{"compound": "amorphous oxide with a metal composition of In:Ga:Zn = 1:3:6", "system": "Zn atom (bonded to 4 O; 2.00 Å from the defect) at an O vacancy (charge +2; the missing O was bonded to 1 In and 3 Zn; nearest metals Zn at 2.0 Å, Zn at 2.0 Å, In at 2.4 Å, Zn at 2.5 Å and Zn at 2.9 Å)", "method": "r²SCAN", "remark": "not checked against measurements; a learned potential made the glass; without the cell's charged background, about 0.2 eV higher per unit of positive charge; with the core hole its sign may differ", "initial-state Zn 1s binding-energy shift (relative to its element's mean in the defect-free film) [eV]": 0.34, "initial-state Zn 1s binding-energy shift (relative to the same atom without the defect) [eV]": 0.34}